TlCd3O(OH)4F3 [P2_1] by HSE06+D3 -> formation enthalpy -1.40 eV atom⁻¹
Sr3BN3 [P4/mmm] by r²SCAN -> formation enthalpy -1.11 eV atom⁻¹